DFT results

## FIOSn₂ (Cmme, orthorhombic)
GGA-PBEsol results
ΔE_f: -1.43 eV atom⁻¹

## LaLuO₈Ta₂ (C2, monoclinic)
PBE0-1/3 results
lowest q = 0 optical phonon frequency ν_opt (minus sign if imaginary): 98.99 cm⁻¹

## Ag₃Ba₂LiY₂ (I4mm, tetragonal)
GGA-PBEsol results
DOS within ~0.4 eV of E_F: 0.866 states/eV per atom
Hill-averaged shear modulus G_H: 16.93 GPa
Young's modulus E in the Hill approximation: 43.95 GPa
max. Γ phonon freq. (computed cell): 296.6 cm⁻¹
BaYAg₂–BaYLi₂ mixing energy (P4/mmm endmembers as reference): -14.27 meV/atom
Poisson's ratio (Hill): 0.298

## Cd₅OSe₄ (I4̄m2, tetragonal), in the Cd₅OS₄ lattice
HSE results
mean nearest-neighbour distance: 2.448 Å
average distance from the Se site to its 4 nearest neighbors: 2.560 Å

## F₂Ni₂OSe₂Sr₂ (I4/mmm, tetragonal), P = 12 GPa
PET-OMat-S (machine-learned potential) results
volume per atom: 14.9 Å³/atom

## CsEuS2 (P63/mmc)
SevenNet-l3i5 (machine-learned potential) results
volume per atom: 31.7 Å³/atom

## Cl₅Rb₂Sc (P4/mmm, tetragonal)
PET-OMat-S (machine-learned potential) results
ΔE_f: -2.25 eV atom⁻¹

## MoNbPd (P4/nmm, tetragonal), -1% (001) biaxial strain
r²SCAN results
volume per atom: 16.0 Å³/atom